DFT results

[HSE06] tetragonal CaSr3S3O (P4/mmm): maximum zone-centre vibrational frequency of the computational cell = 269.9 cm-1
[r2SCAN+SOC] monoclinic HgAg2GeSe3Te (Cm), under 2 GPa: V/N = 26.4 Å3/atom
[r²SCAN] chalcopyrite GaAgS2 (I-42d): ΔH_f = -0.64 eV/atom [lab value: formation enthalpy -0.7846 eV/atom (298 K, EMF)]
[HSE06] CdHg2BeS4 (Cm): computed band-gap energy = 1.56 eV